{"formula": "Y2TaNbO8", "sg": "P2", "case": "neutral tantalum self-interstitial (Ta_i), 24-site supercell", "xc": "PBE", "net spin moment of the cell [μB]": 1, "largest spin moment on one atom [μB]": 0.358}
{"formula": "NaPSe2", "sg": "C2/m", "case": "neutral phosphorus-on-selenium antisite defect (PSe) (4-fold site), 32-site supercell", "xc": "SCAN", "net spin moment of the cell [μB]": 1, "largest spin moment on one atom [μB]": 0.143}